Simulation summary

According to DFT-PBEsol, Cu₄KS₃ [P4/mmm] has a DOS near E_F (about ±0.4 eV) of 0.488 states/eV per atom. According to DFT (LDA), Sn substituting for Si in Ir2Ni4GaSi [P-4m2] (1 in 4) has a DOS near E_F (about ±0.4 eV) of 1.159 states/eV per atom, a degree of spin polarisation around E_F of -10.03 %, a net spin magnetic moment per cell of 3.358 μB and a maximum spin magnetic moment on a single atom of 0.284 μB. According to r²SCAN+D3(BJ), AlB₃N₃P [Imm2] has a DOS near E_F (about ±0.4 eV) of 0.162 states/eV per atom. At the optB88-vdW level, a neutral missing Mo atom in MoV₄Zr [F4̄3m] (24-atom cell) shows a DOS near E_F (about ±0.4 eV) of 1.363 states/eV per atom. According to DFT-HSE06, a Co dopant on a Rh site in Cu₂Rh [P3̄m1] (1 in 9) has a DOS near E_F (about ±0.4 eV) of 0.373 states/eV per atom, a degree of spin polarisation around E_F of -17.54 %, a net spin magnetic moment per cell of 4.075 μB and a maximum spin magnetic moment on a single atom of 2.297 μB. According to DFT (LDA), Ga₄Ti₂Ca [I4/mmm] has a DOS near E_F (about ±0.4 eV) of 0.781 states/eV per atom. At the r²SCAN+D3(BJ) level, a Nb dopant on a Ta site in CrB-type tantalum monoboride (25% Nb) shows a DOS near E_F (about ±0.4 eV) of 0.209 states/eV per atom. At the AM05 level, a Sn dopant on a Hf site in TaHfN₂ [P3̄m1] (1 in 9) shows a DOS near E_F (about ±0.4 eV) of 0.355 states/eV per atom. According to vdW-DF3-opt2, TaRu3IrCo3 [P-4m2] has a DOS near E_F (about ±0.4 eV) of 1.179 states/eV per atom. At the DFT-r2SCAN level, Ga₈BiTi₁₅N₈ [P3m1] shows a DOS near E_F (about ±0.4 eV) of 0.455 states/eV per atom. At the DFT-r2SCAN level, a neutral Ca vacancy (11-fold site) in Ca3Mg2Ga4 [C2/m] (27-atom cell) shows a DOS near E_F (about ±0.4 eV) of 0.430 states/eV per atom. At the DFT-r2SCAN level, Ge₅Si₂C [Cm] shows a DOS near E_F (about ±0.4 eV) of 0.053 states/eV per atom.